DFT results

| compound | space group | system | measured | theory | remark | average electron effective mass [m0] |
|---|---|---|---|---|---|---|
| zinc-blende AlAs | F-43m, cubic | +2% biaxial strain in the (111) plane, other dimensions held | unstrained AlAs (zinc blende, F-43m): electron mass = 0.71 m_e (density-of-states) | GGA-PBEsol | - | 0.32 |
| rutile SnO2 | P42/mnm, tetragonal | - | electron mass = 0.3 m_e (density-of-states) | GGA-PBE | - | 0.18 |
| ZnSiN2 | R3m | -0.75% biaxial strain in the (0001) plane | - | PBE+D3(BJ) | - | 0.23 |
| 3R-CuInO2 | - | - | - | GGA-PBEsol | - | 0.49 |
| rock-salt SrS | - | +4.5% shear strain between [001] and [110] | - | GLLB-SC | doubtful | 0.44 |
| ordered Mg0.5Zn0.5O | P3m1, trigonal | - | - | PBEsol+D3 | - | 0.24 |
| KO3Br | R3m, rhombohedral | - | - | WC | - | 0.67 |
| ordered Mg0.75Zn0.25O | Pm-3m, cubic | - | - | GGA-PBE | - | 0.27 |